* free-standing α-Al2O3(10-10) slab (corundum, R-3c) with 12 cation layers, indexing cell 4.8 Å × 4.8 Å × 13.0 Å, H2O uptake of 9 per 62 Å² per side: r2SCAN+rVV10 (remark: not checked against measurements) relative energy (bulk R-3c corundum plus free H2O at 0 K taken as zero) -137.3 meV per cation